DFT results

PET-OMAD-S+D3(BJ) (machine-learned potential) run on MgCd2Zn3Se6 (P31m), +2.4% uniaxial strain along [1-100] finished: energy relative to the unstrained cell = 2.060 meV/atom, uniaxial stress, positive in tension = 1.146 GPa
SevenNet-0 (machine-learned potential) run on RuZrMo4N6 (P3m1), +2% uniaxial strain along [1-100] finished: energy relative to the unstrained cell = 1.935 meV/atom, uniaxial stress, positive in tension = 4.118 GPa
PET-OMAD-S (machine-learned potential) run on ordered W0.75Mo0.25Ge0.75Si1.25 (P4mm), +1.2% biaxial strain in the (001) plane finished: energy relative to the unstrained cell = 5.367 meV/atom, mean in-plane stress, positive in tension = 5.045 GPa
Tersoff (force field) run on GeSi2 (C2/m), +1.5% uniaxial strain along [100] finished: energy relative to the unstrained cell = 2.057 meV/atom, uniaxial stress, positive in tension = 2.116 GPa